compound	system	functional	remark	average change in bond vectors upon doping, cation layer 1 counted from the side whose vacuum level is higher before doping [angstrom]	average change in bond vectors upon doping, cation layer 2 counted from the side whose vacuum level is higher before doping [angstrom]	average change in bond vectors upon doping, cation layer 3 counted from the side whose vacuum level is higher before doping [angstrom]	average change in bond vectors upon doping, cation layer 4 counted from the side whose vacuum level is higher before doping [angstrom]	average change in bond vectors upon doping, cation layer 5 counted from the side whose vacuum level is higher before doping [angstrom]	average change in bond vectors upon doping, cation layer 6 counted from the side whose vacuum level is higher before doping [angstrom]
M-phase (P21/c) Hf0.5Zr0.5O2 (001) film with 6 layers of metal ions and vacuum on both sides	Hf and Zr in alternate planes, 2×1 cell, bare, doped with 1 Ti for Hf per 53 Å² cell, dopants in the middle layers	r²SCAN+rVV10	not checked against measurements	0.08	0.12	0.14	0.04	0.01	0.01